First-principles data

[BLYP] SrHfTe6, atomically thin sheet, +4% biaxial strain in its plane: theoretical band gap = 0.00 eV
[r2SCAN] Li4Cd2SnGeS8 (space group Pm), at 0.5 GPa: theoretical band gap = 2.64 eV
[r2SCAN] LiAlNb2O6 (space group Pmm2), at 4 GPa: theoretical band gap = 0.00 eV
[HSE06@PBE] LaYAl2O6 (space group Imm2): theoretical band gap = 6.13 eV
[PW91] Sr2ZrSnO6 (space group I4/m), +2% biaxial strain in the (110) plane: theoretical band gap = 3.93 eV
[LAK] ScAlN2 (space group Cm): theoretical band gap = 3.31 eV
[GW (G0W0 from PBEsol)] Ga2PAs (space group P3m1), at 3 GPa: theoretical band gap = 1.67 eV [observed: GaP0.5As0.5 (alloy, F-43m) at ambient pressure: band gap 2.05 eV]
[WC] AgCuIn2 (space group Pmm2), at 16 GPa: theoretical band gap = 0.00 eV